Simulation summary

- SnZrHfC (P6̄m2): PET-OMAD-S (machine-learned potential) compression modulus 128 GPa
- Lu₂Si₂O₇ (P2₁/c): SevenNet-0 (machine-learned potential) compression modulus 140 GPa
- CuNiMo (P6̄m2): HSE06 hybrid DFT compression modulus 232 GPa
- Bi₃AuFe (P2₁/m): PET-OMat-S (machine-learned potential) compression modulus 47 GPa
- Al₂NiRh (Fm3̄m): BEEF-vdW compression modulus 170 GPa
- Al₂GaAuCa (I4mm): PET-OMat-S (machine-learned potential) compression modulus 73 GPa
- MgCuP (F-43m): DFT (PBEsol) compression modulus 88 GPa
- CoMnF₆ (R3̄): PET-OMat-S (machine-learned potential) (remark: not the ground state) compression modulus 30 GPa
- NbZrO₄F (P222₁): DFT (PBEsol) compression modulus 151 GPa
- Rh5Zn (Cmmm): DFT (PBEsol) compression modulus 255 GPa
- Al₄ScY (F4̄3m): DFT (PBEsol) compression modulus 88 GPa
- Y₂O₂Te (I4/mmm): DFT (PBEsol) compression modulus 86 GPa
- Zr2N2O (I4/mmm): r2SCAN meta-GGA compression modulus 157 GPa
- Ag5PdSn2 (I4/mmm): DFT (PBEsol) compression modulus 113 GPa
- Hf3TiP4 (P3m1): DFT (PBEsol) compression modulus 153 GPa
- Sc2AgF8 (C2/m): DFT (PBEsol) compression modulus 76 GPa
- Zn₂AgZr (P4/mmm): DFT (PBEsol) compression modulus 109 GPa
- ZnNaK₂F₆ (Fm3̄m): DFT (PBEsol) compression modulus 45 GPa
- AlBaAs₂O₈ (P3̄m1): MACE-MPA-0 (machine-learned potential) compression modulus 69 GPa
- Zn2Sn2P3Sb (C2): SevenNet-0 (machine-learned potential) compression modulus 56 GPa
- Ti4CuAl3 (P4/mmm): DFT (PBEsol) compression modulus 125 GPa
- Cd3Zn3S4Te2 (P3m1): DFT (PBEsol) compression modulus 59 GPa
- InAl₅As₆ (P3̄1m): PET-OMAD-S (machine-learned potential) compression modulus 83 GPa
- CaMg2PAs (P3m1): HSE06 hybrid DFT compression modulus 58 GPa
- ordered AlI₀.₅Cl₀.₅Br₂ (P1): PET-OMat-S+D3(BJ) (machine-learned potential) compression modulus 17 GPa
- Al₅CoTaTi (P4/mmm): PET-OMat-S (machine-learned potential) (remark: not the ground state) compression modulus 115 GPa
- LuNaCs₂I₆ (Fm3̄m): DFT (PBEsol) compression modulus 14 GPa
- Ga₂AlN₃ (Imm2): r2SCAN meta-GGA compression modulus 204 GPa
- HgAcO₆I (P312): DFT (PBEsol) compression modulus 110 GPa
- PbSn₂Si (I4̄2d): PET-OMat-S (machine-learned potential) compression modulus 38 GPa
- BeLiKTe₂ (P3m1): DFT (PBEsol) compression modulus 28 GPa
- AlAsO₄ (P2/c): HSE06 hybrid DFT compression modulus 251 GPa; vs experimental value: AlAsO4 (trigonal, P3121): bulk modulus = 36 GPa